At the PET-OMAD-S (machine-learned potential) level, Zr4GaSnC2 (zirconium gallium tin carbide) in P-6m2 shows a compression modulus of 123 GPa.
At the GGA-PBEsol level, In2CO in R-3m shows a compression modulus of 131 GPa.
According to PET-MAD-S 1.6 (machine-learned potential), the Ir-Pt-Zn compound IrPt2Zn in P4/mmm has a compression modulus of 228 GPa.
At the SevenNet-0 (machine-learned potential) level, Ta2NbN3 (tantalum niobium nitride) in Amm2 shows a compression modulus of 331 GPa.
At the GGA-PBEsol level, the V-Pt-Cd compound V6PtCd in Pm-3 shows a compression modulus of 202 GPa.
According to rVV10+SOC, CsY2TlS4 (cesium yttrium thallium sulfide) in P-6m2 has a compression modulus of 48 GPa.
At the PET-MAD-S 1.6 (machine-learned potential) level, Be2CdZn2Te5 (beryllium cadmium zinc telluride) in I-4m2 shows a compression modulus of 48 GPa.
According to SevenNet-0 (machine-learned potential), Hf3Si4C7 in R3m has a compression modulus of 192 GPa.
According to SevenNet-l3i5 (machine-learned potential), TlTaF6 (thallium tantalum fluoride) in R-3m has a compression modulus of 16 GPa.
According to r²SCAN, YAsS2 in Cm has a compression modulus of 27 GPa.
According to GGA-PBEsol, HfZrAu4Cu2Zn4 in C2/m has a compression modulus of 141 GPa.
According to GGA-PBEsol, the Mn-In-Ga compound Mn2InGa2 in Cmmm (remark: not the ground state) has a compression modulus of 84 GPa.
According to GGA-PBEsol, CaSnSSe in Pmm2 has a compression modulus of 50 GPa.
At the GGA-PBEsol level, Mg4Pd6SbAs in C2/m shows a compression modulus of 119 GPa.
At the HSE level, Y2ZrN3 in P-3m1 shows a compression modulus of 204 GPa.
At the MACE-MPA-0 (machine-learned potential) level, Y2NiSi (yttrium nickel silicide) in Amm2 shows a compression modulus of 72 GPa.
At the GGA-PBEsol level, Ta2Ti2CN3 in Pm shows a compression modulus of 297 GPa.
According to PET-OMAD-S (machine-learned potential), Hf2AlC (hafnium aluminum carbide) in R3m has a compression modulus of 125 GPa.
According to GGA-PBEsol, Ca2CoO3 (calcium cobalt oxide) in P-3m1 has a compression modulus of 141 GPa.
At the PET-MAD-S 1.6 (machine-learned potential) level, KBa2TlI6 (potassium barium thallium iodide) in R3 shows a compression modulus of 12 GPa.
At the SevenNet-0 (machine-learned potential) level, the Ta-Mo compound Ta2Mo3 in I4/mmm shows a compression modulus of 234 GPa.
According to PET-OMat-S+D3(BJ) (machine-learned potential), Cs2NaInI4 (cesium sodium indium iodide) in P2/m has a compression modulus of 13 GPa.
According to GGA-PBEsol, In5GaP5As in P3m1 has a compression modulus of 67 GPa.
At the PET-OMat-S (machine-learned potential) level, HgGa4P4Te in R3m shows a compression modulus of 63 GPa.
At the GGA-PBEsol level, In3As2Sb in I-4m2 shows a compression modulus of 51 GPa.
At the GGA-PBEsol level, In6P3As2Sb in Pmm2 shows a compression modulus of 58 GPa.
According to PET-OMat-S (machine-learned potential), Pb3SnSeTe3 in P4/mmm has a compression modulus of 40 GPa.
At the GGA-PBEsol level, InAl3N2As2 in P3m1 shows a compression modulus of 97 GPa.
According to GGA-PBEsol, Li2BaI4 (lithium barium iodide) in C2/m (remark: doubtful: it relaxed to a cell whose proportions differ from the given one's by over 8%) has a compression modulus of 7 GPa.
According to PET-MAD-S 1.6 (machine-learned potential), Na2ZrF6 (sodium zirconium fluoride) in P-31m has a compression modulus of 48 GPa.
According to GGA-PBEsol, K4GaBr5 in I4 has a compression modulus of 16 GPa.
At the GGA-PBEsol level, BaCdOS in P6_3mc shows a compression modulus of 57 GPa.